Simulation summary

compound  case  method  remark  result
a-HfO2 slab with 6.7 surface OH per nm²  (cyclopentadienyl)tris(dimethylamido)hafnium adsorbed on a full inhibitor layer of trimethoxy(phenyl)silane (bound by SiPh(OMe)3 + H* → SiC8H11O2* + CH4O; 2.5 per nm²), less one molecule per cell,, surface cell area 1.19 nm²  transition-state theory on ωB97M-V//r2SCAN+rVV10  not checked against measurements; one patch of a glass that a learned potential made; the reference layer relaxed to a lower form; with estimated vibrations  E_a(molecular desorption, 250 °C) in the Arrhenius rate law 1.15 eV; lg(k_des/s⁻¹), molecular desorption, T = 150 °C 5.4; lg(k_des/s⁻¹), molecular desorption, T = 250 °C 8.1; lg(k_des/s⁻¹), molecular desorption, T = 350 °C 9.8
clean W(110) surface  bis(acetylacetonato)dioxomolybdenum adsorbed on a full inhibitor layer of butanethiol (bound by BuSH → C4H9S* + ½ H2; 6.1 per nm²), less one molecule per cell,, surface cell area 1.48 nm²  transition-state theory on r2SCAN+rVV10  not checked against measurements; the reference layer relaxed to a lower form; with estimated vibrations  E_a(molecular desorption, 250 °C) in the Arrhenius rate law 0.81 eV; log10 of the pre-exponential for desorption of the adsorbed molecule without reaction, in s⁻¹, at 250 °C 18.6; lg(k_des/s⁻¹), molecular desorption, T = 150 °C 8.9; lg(k_des/s⁻¹), molecular desorption, T = 250 °C 10.7; lg(k_des/s⁻¹), molecular desorption, T = 350 °C 12.0
clean Ru(0001) surface  RuO4 adsorbed on a full inhibitor layer of 1-octanethiol (bound by OctSH → C8H17S* + ½ H2; 5.7 per nm²), less one molecule per cell,, surface cell area 1.57 nm²  transition-state theory on r2SCAN+rVV10  not checked against measurements; the reference layer relaxed to a lower form; with estimated vibrations  E_a(molecular desorption, 250 °C) in the Arrhenius rate law 4.18 eV; log10 of the pre-exponential for desorption of the adsorbed molecule without reaction, in s⁻¹, at 250 °C 17.7; lg(k_des/s⁻¹), molecular desorption, T = 150 °C -32.1; lg(k_des/s⁻¹), molecular desorption, T = 250 °C -22.5; lg(k_des/s⁻¹), molecular desorption, T = 350 °C -16.1
a-SiO2 slab with 4.1 surface OH per nm²  bis(ethylcyclopentadienyl)ruthenium adsorbed on a full inhibitor layer of (tert-butyl)(dimethylamino)dimethylsilane (bound by SiMe2(tBu)(NMe2) + H* → SiC6H15* + C2H7N; 2.1 per nm²), less one molecule per cell,, surface cell area 1.45 nm²  transition-state theory on ωB97M-V//r2SCAN+rVV10  not checked against measurements; one patch of a glass that a learned potential made; the slab has a lower form; with estimated vibrations  E_a(molecular desorption, 250 °C) in the Arrhenius rate law 0.94 eV; lg(k_des/s⁻¹), molecular desorption, T = 150 °C 7.0; lg(k_des/s⁻¹), molecular desorption, T = 250 °C 9.1; lg(k_des/s⁻¹), molecular desorption, T = 350 °C 10.6
clean TiN(100) surface  trimethylindium adsorbed on a full inhibitor layer of aniline (bound by aniline → C6H6N* + ½ H2; 4.5 per nm²), less one molecule per cell,, surface cell area 1.78 nm²  transition-state theory on optB88-vdW//r2SCAN+rVV10  not checked against measurements; with estimated vibrations  E_a(molecular desorption, 250 °C) in the Arrhenius rate law 1.03 eV; lg(k_des/s⁻¹), molecular desorption, T = 150 °C 6.1; lg(k_des/s⁻¹), molecular desorption, T = 250 °C 8.4; lg(k_des/s⁻¹), molecular desorption, T = 350 °C 10.0